Computed values

When trigonal AuCuSn<sub>2</sub> [P-3m1] is calculated with GGA-PBEsol, the density of states within about 0.2 eV of the Fermi level is 0.321 states/eV per atom.

When Pt3Te2 [I4/mmm] is calculated with rev-vdW-DF2, the density of states within about 0.2 eV of the Fermi level is 0.394 states/eV per atom.

We ran GGA-PBEsol on a (111) slab of face-centered cubic Rh (15.3 Å slab) (remark: doubtful: the k-mesh, or the interpolation on it, may be too coarse) and found that its density of states within about 0.2 eV of the Fermi level is 1.397 states/eV per atom.

We ran r²SCAN on a (100) slab of tetragonal AgTi [P4/nmm] (4.3 Å slab) and found that its density of states within about 0.2 eV of the Fermi level is 1.346 states/eV per atom.

We ran GGA-PBEsol on rhombohedral C<sub>2</sub>CrTi [R-3m] and found that its density of states within about 0.2 eV of the Fermi level is 0.472 states/eV per atom and its mean Fermi velocity is 2.913 10⁵ m/s.

When rhombohedral CoFeSi<sub>4</sub> [R-3m] is calculated with GGA-PBEsol, the density of states within about 0.2 eV of the Fermi level is 0.587 states/eV per atom.

We ran r²SCAN on α-Sn [Fd-3m] (remark: doubtful) and found that its density of states within about 0.2 eV of the Fermi level is 0.030 states/eV per atom.

When the (110) surface of CoNiAl2 [P4/mmm] (9.9 Å film) is calculated with r²SCAN, the density of states within about 0.2 eV of the Fermi level is 0.547 states/eV per atom.

When a (101) slab of CuAl2-type NiTa<sub>2</sub> [I4/mcm] (3.8 Å slab) is calculated with GGA-PBE, the density of states within about 0.2 eV of the Fermi level is 1.095 states/eV per atom.

We ran PW91 on a thin film exposing the (111) face of Ag (~12 Å thick) and found that its density of states within about 0.2 eV of the Fermi level is 0.278 states/eV per atom.

We ran GGA-PBE on hcp Ru and found that its density of states within about 0.2 eV of the Fermi level is 0.729 states/eV per atom.

When a (001) slab of rutile O<sub>2</sub>W (4.1 Å slab) is calculated with GGA-PBE, the density of states within about 0.2 eV of the Fermi level is 0.295 states/eV per atom.